Calculations on FeTaTe₄ [P2/m] with rev-vdW-DF2 yield a mean distance from the Ta site to its 6 nearest neighbours of 2.774 Å.
Calculations on AlCl₂P₂Ta [P2/m] with GGA-PBEsol yield a mean distance from the Ta site to its 6 nearest neighbours of 2.486 Å.
With PBE+D3(BJ), we obtain for Mo₂Se₇Ta₂Te [Pm] a mean distance from the Ta site to its 6 nearest neighbours of 2.633 Å.
Calculations on Sr2HfTaO6 [C2/m] with GGA-PBEsol yield a mean distance from the Ta site to its 6 nearest neighbours of 2.014 Å.
With GGA-PBEsol, we obtain for WTa5Cr2N8 [C2/m] a mean distance from the Ta site to its 6 nearest neighbours of 2.178 Å.
Calculations on TaTe₄V [P2/m] with GGA-PBEsol yield a mean distance from the Ta site to its 6 nearest neighbours of 2.764 Å.
With PBE+D3(BJ), we obtain for W3TaSe5Te3 [Pm] a mean distance from the Ta site to its 6 nearest neighbours of 2.585 Å.
With PBE+D3(BJ), we obtain for SSe₇Ta₄ [Cm] a mean distance from the Ta site to its 6 nearest neighbours of 2.581 Å.